Calculated properties

compound; case; theory; remark; result
wz-GaN:Ca,Ta with 8.33% Ca and 4.17% Ta as percentages of all cation sites; unstressed single-domain crystal, disorder represented by a single Ga42Ca4Ta2N48 quasirandom cell; DFT (r2SCAN); the same calculation in r2SCAN+rVV10 missed its lab check; "piezoelectric modulus d33 4.4 pm/V; piezoelectric modulus d31 -2.0 pm/V; piezoelectric modulus d15 -3.3 pm/V; d33,f piezo coefficient of a clamped thin film (c-axis direction) 3.01 pm/V"
neon–bismuth neutral-atom pair in isolation; pair energy minus the sum of the isolated-atom energies, lowest state found; scalar-relativistic PBE0; "not checked against measurements; lacks spin-orbit coupling, which matters here"; "interaction energy at a separation of 2.6 Å 0.452 eV; interaction energy at a separation of 2.8 Å 0.242 eV; interaction energy at a separation of 3 Å 0.127 eV; interaction energy at a separation of 3.25 Å 0.054 eV; interaction energy at a separation of 3.5 Å 0.021 eV"